DFT results

## Sr2IrH5 in I4mm, +3.6% uniaxial strain along [001], other dimensions held
HSE06 results
min. optical phonon freq. at Γ (imag. as negative): 106.1 cm-1

## rhombohedral Hg₄ZnSe₂Te₃ in R3m, no. 160, -3% equibiaxial strain in (112̄0), other strain components zero
r²SCAN results
remark: without LO-TO splitting
highest optical phonon frequency at Γ: 192 cm-1

## SrMg2Pb2 in I4/mmm
PBEsol results
density: 6.101 g/cm^3
average nearest-neighbor distance ⟨d_NN⟩: 3.073 Å
unit-cell parameter a: 5.016 Å
unit-cell parameter c: 11.91 Å
Pb-site bond length averaged over the 4 nearest neighbours: 2.959 Å

## orthorhombic BAlIn₂N₃P in Amm2, no. 38
AM05 results
remark: doubtful: the gap is so narrow that the bands may be inverted
harmonic mean of the directional hole effective masses: 0.485 m₀

## trigonal Ru₂Al₃ in P3̄m1, no. 164
r2SCAN+D3(BJ) results
DOS within ~0.2 eV of E_F: 0.337 states/eV per atom
isotropically averaged Drude plasma energy: 3.908 eV
in-plane Drude plasma frequency: 4.220 eV
directionally averaged resistivity–mean free path product: 19.42 10⁻¹⁶ Ω m²
in-plane ρ_0 × λ (⊥ c): 17.23 10⁻¹⁶ Ω m²
c-axis resistivity–mean free path product: 26.01 10⁻¹⁶ Ω m²

## CsK3H4 in I4/mmm, +1.6% biaxial strain in the (001) plane
TASK results
calculated band gap: 5.3 eV

## rhombohedral RbLi₂PBr₆ in R3̄, no. 148
optB88-vdW results
cell volume per atom: 30 Å³ per atom

## rhombohedral tellurium disulfide (TeS₂) in R3̄m, no. 166
evGW0@r2SCAN results
calculated band gap: 0.7 eV

## BaAu2SiS3Se in P1
PBEsol results
K_0: 35 GPa

## tetragonal Ca₂SSe in P4/mmm, no. 123, lattice parameters set to Sr₂SSe values
r²SCAN results
average nearest-neighbor distance ⟨d_NN⟩: 3.084 Å
Ca-site bond length averaged over the 6 nearest neighbours: 3.084 Å

## MgCaO2 in R3m, at 4 GPa
AM05 results
remark: without LO-TO splitting
highest optical phonon frequency at Γ: 568 cm-1

## tetragonal HfThCl₈ in I4̄m2, no. 119
PBE0+SOC results
calculated band gap: 5.3 eV